Computed values

B4NAsSb2 (P3m1) was studied in DFT (r2SCAN), where its ρ equals 5.480 g/cm^3, its ⟨d_NN⟩ equals 1.965 Å, its lattice constant a equals 3.424 Å, its c equals 11.21 Å and its avg. 1NN shell distance (B site) equals 2.064 Å.
Within DFT (r2SCAN), ordered Rb2Al2.5In0.5 (Imm2) (biaxial ε_∥ = +1%, (001) plane) is found to have a d_max from In to its first coordination shell of 2.904 Å and an ε_⊥ (normal to the (001) plane) of -0.179 %.
Within HSEsol, VBSe (R-3m) is found to have a theoretical band gap E_g of 0.00 eV.
HfPd2CoSi4 (Pm) was studied in PET-OMat-S (machine-learned potential) (remark: doubtful: it relaxed to a cell whose proportions differ from the given one's by over 8%), where its volume equals 14.9 Å^3/atom.
Pt3TaTeSe7 (Pm) was studied in TASK, where its mean density of states in a window of roughly ±0.4 eV centred on E_F equals 0.367 states/eV per atom.
Within MGGAC, Hf3Zr3GaBi2 (P-62m) (biaxial ε_∥ = +3%, (11-20) plane) is found to have a mean density of states in a window of roughly ±0.2 eV centred on E_F of 0.277 states/eV per atom.
TiTaIrCo5 (Pmm2) was studied in PET-OMat-S (machine-learned potential), where its formation energy from the elements equals -0.34 eV per atom.
Within MACE-MPA-0 (machine-learned potential), NiCo6Pt (P-6m2) is found to have a B_0 of 221 GPa.
Within DFT-PBEsol, SrMg5Bi4 (P-3m1) (remark: doubtful: the gap is so narrow that the bands may be crossed or inverted) is found to have a theoretical band gap E_g of 0.14 eV.
ordered MgSe0.8Te0.2 (R3m) was studied in DFT-PBEsol, where its electron band mass equals 0.18 m0.
Cr2ZrS4 (C2/m) (spins alternating (001) planes) was studied in vdW-DF2, where its theoretical band gap E_g equals 0.00 eV.
Sb2B2P3As (P3m1) was studied in OFR2, where its formation energy from the elements equals 0.03 eV per atom.
C16H6F4N2O2 (P2_1/c) was studied in rVV10, where its lowest q = 0 optical phonon frequency ν_opt (minus sign if imaginary) equals 42.98 cm⁻¹.
Zr2SiC (P63/mmc) was studied in r2SCAN+SOC, where its formation energy from the elements equals -0.87 eV per atom.
Within DFT (LDA), Mg2YSbO6 (R3) (remark: doubtful) is found to have a harmonic average of the effective mass of holes over crystal directions of 3.314 m0.
Within MACE-MPA-0+D3(BJ) (machine-learned potential), Sr2CdPBi (Cmc2_1) (remark: without LO-TO splitting) is found to have a highest Γ-point phonon frequency of 226 cm⁻¹.
cubic perovskite BaZrO3 (-3% biaxial strain parallel to (110), zero out-of-plane strain) was studied in hybrid DFT (HSE06), where its electron band mass equals 0.46 m0.
Mg2In2S3Te2 (P-3m1) was studied in rev-vdW-DF2, where its lowest q = 0 optical phonon frequency ν_opt (minus sign if imaginary) equals 19.99 cm⁻¹.
Within WC, In2AlNAs2 (P-3m1) is found to have a formation energy from the elements of 0.08 eV per atom.
Within PBEsol+SOC, HfTi2Cu (P4/mmm) is found to have a mean density of states in a window of roughly ±0.2 eV centred on E_F of 0.950 states/eV per atom.
When GeO2 (rutile, P42/mnm) is measured, the band gap is 4.6 eV. GeO2 (I4/m) was studied in DFT-PBEsol, where its theoretical min. direct gap equals 2.884 eV.
Within hybrid DFT (HSE06), Ta2Co2AlAs (Pmn2_1) is found to have a ρ of 10.70 g/cm^3 and a ⟨d_NN⟩ of 2.418 Å.
Within DFT (r2SCAN), PtMo2Se2Te4 (P-6m2) is found to have a mean density of states in a window of roughly ±0.2 eV centred on E_F of 0.356 states/eV per atom.
Within EAM (force field), Pd3Au8 (C2/m) is found to have a lowest q = 0 optical phonon frequency ν_opt (minus sign if imaginary) of 40.88 cm⁻¹.